Computed values

Formula & Space group & Case & Method & Remark & Result \\
\hline
gas-phase dissociative electron attachment e⁻ + FeCpH → FeH + Cp⁻ & - & - & r2SCAN-D4//ωB97X-D3(BJ) & not checked against measurements & thermochemical threshold E$_{th}$(0 K) 1.99 eV \\
tetragonal (P42/nmc) ZrO2 & - & clamped to the polar phase's (001) plane at 0% biaxial strain, in its own lowest orientation & DFT-LDA & not checked against measurements & minimum pseudocubic lattice parameter 5.016 angstrom; intermediate pseudocubic lattice parameter 5.022 angstrom; pseudocubic long-axis length 5.213 angstrom \\
individual V atom on a free-standing 1H-WS$_{2}$ membrane with a single-atom W vacancy & - & - & rev-vdW-DF2 on r2SCAN+rVV10 geometries & not checked against measurements; a trap on the path costs more to leave; leaving the opening costs more; this method shows no barrier at that structure & trans-sheet penetration energy barrier measured from the as-landed position -0.05 eV \\
initially clean Pt(111) after adsorption of 7.5 Cl atoms per nm² & - & removal of one surface atom as PtCl(g), 0.80 nm^2 surface supercell & rev-vdW-DF2//r2SCAN+rVV10 & not checked against measurements; an upper bound & energy cost of removal at the easiest site found, with any ligands abstracted from the surface 5.14 eV \\
NiSi & Pnma & Mn on Si's site & DFT (PBEsol) & - & local magnetic moment of the Mn defect atom, positive when parallel to the cell's total moment 3.58 μB \\
amorphous multicomponent oxide with In, Ga and Zn cations in a mole ratio of 3:1:2 & - & O atom (neighbours Ga at 1.82 Å (which has 4 O), In at 2.11 Å (5 O), Zn at 2.18 Å (4 O), In at 2.22 Å (6 O); 1.58 Å from the defect) at an O vacancy (charge +2; the missing O was bonded to 1 In, 2 Ga and 1 Zn; nearest metals Zn at 2.0 Å, In at 2.1 Å, Ga at 2.2 Å, Ga at 2.3 Å and In at 3.7 Å) & HSE06 ΔSCF on r2SCAN geometries & not checked against measurements; a learned potential made the glass; includes a lasting rearrangement of the glass; without the cell's charged background, about 0.2 eV higher per unit of positive charge & ΔBE(O 1s) relative to the O mean in the defect-free film 0.73 eV \\
Al(N(CH$_{3}$)$_{2}$)(Cp)* → Al(Cp)* + N(CH$_{3}$)$_{2}$* on Al/Co-terminated CoAl(110) & - & - & r2SCAN+rVV10//rev-vdW-DF2 & this method puts whole depositions too far uphill; the slab's lower magnetic state isn't used & reaction energy at infinite separation of the adsorbed species 0.40 eV \\
the gas-phase dissociative electron attachment e⁻ + FeOF → FeO⁻ + F & - & - & CCSD(T)//ωB97X-D3(BJ) & not checked against measurements; some of this molecule's thresholds have a large triples correction; a ground state's spin is unsure & thermochemical threshold E$_{th}$(0 K) 3.75 eV \\
Zn/Mo co-substituted GaN in the layered hexagonal phase, kept flat, with cation-site fractions of 6.25% and 2.08%, respectively & - & cell and ions relaxed to zero stress, single Ga$_{44}$Zn$_{3}$MoN$_{48}$ SQS cell & DFT-LDA & not checked against measurements & lattice constant a 3.283 angstrom; cell length c 4.689 angstrom \\
Ga$_{2}$(NiPr$_{2}$)$_{2}$H$_{4}$(s) & - & C2/c molecular solid, 2 f.u. in each primitive cell, hypothetical packing borrowed from the analogous aluminum compound & rev-vdW-DF2 & this method missed its lab check on differences between like compounds; melting and decomposition are ignored; this method overstates metal-organics' vapor pressures, on average over tenfold; a very soft mode may overstate the entropy and pressure; this functional's sublimation energies depend on the pseudopotentials & log10(p$_{vap}$/Pa) at 25 °C -3.6; log10(p$_{vap}$/Pa) at 100 °C 0.5; log10(p$_{vap}$/Pa) at 150 °C 2.4; log10(p$_{vap}$/Pa) at 200 °C 3.8; temperature giving 1 Torr saturation vapor pressure over the solid 416 K \\
gas-phase reaction SiCl4 → SiCl3 + Cl & - & - & CCSD(T)//PBE0-D3(BJ) & - & bond dissociation enthalpy at 298 K 452.2 kJ mol⁻¹ \\
rutile SnO2 & P42/mnm & P on O's site & DD-RSH-CAM & a charge may not be stable; the host's gap may be too wide; this method missed its lab check & transition level ε(3+/+) measured from the VBM 3.55 eV; transition level ε(3+/+) measured down from the CBM 0.59 eV \\
disordered RuO2 layer on Ru(0001), with 3.8 OH per nm² (a model of ruthenium's native oxide) & - & reaction O-H* + Ru(tmm)(CO)3 → O-Ru(CO)3(tmm·H)* (Ru(tmm)(CO)3 = tricarbonyl(trimethylenemethane)ruthenium) at a full inhibitor layer of butanethiol (bound by BuSH + OH* → C4H9S* + H2O; 3.8 per nm²), less one molecule per cell,, 1.57 nm² cell, gas at 10 Pa & transition-state theory on r2SCAN+rVV10 & not checked against measurements; a higher saddle may lie on the way; an unconfirmed saddle; its electronic state is in doubt; one patch of a glass that a learned potential made; the product can fall back, so it assumes a further step that takes 1 s; the reference layer relaxed to a lower form; with estimated vibrations & log10 of the site-normalised net rate (s⁻¹) at 150 °C, parallel reactions not considered -25.2; log10 of the site-normalised net rate (s⁻¹) at 250 °C, parallel reactions not considered -23.1; log10 of the site-normalised net rate (s⁻¹) at 350 °C, parallel reactions not considered -21.6 \\
tetragonal GeO$_{2}$ & - & Hf$_{Ge}$, charge 0, atom: O with 2 Ge at 1.86 to 1.87 Å and 1 Hf at 2.03 Å, 2.0 Å from the defect & r2SCAN meta-GGA & - & net Bader charge on O in the ground state -1.31 e; change in O Bader charge relative to the perfect crystal -0.02 e \\
transition state of carbon in-diffusion at the (100) surface of rhodium & - & between the most favorable site in the first 2.15 Å below the surface and the most favorable one 2.15–4.3 Å down, 1.7 C atoms/nm² & rev-vdW-DF2 & - & lower transverse-mode frequency of carbon in the rigid-lattice approximation 728 1/cm; higher of the two C vibrational frequencies perpendicular to the path (host atoms fixed) 805 1/cm \\
gas-phase reaction PBr3 + H2O → PBr2(OH) + HBr & - & - & transition-state theory on r2SCAN-D4//PBE0-D3(BJ) & not checked against measurements; the barrier from the reactants' complex may be much higher & log10 of the effective first-order rate constant in s⁻¹ for 100 Pa of coreactant at 200 °C -14.5; log10 of the effective first-order rate constant in s⁻¹ for 100 Pa of coreactant at 300 °C -11.5; log10 of the effective first-order rate constant in s⁻¹ for 100 Pa of coreactant at 400 °C -9.4 \\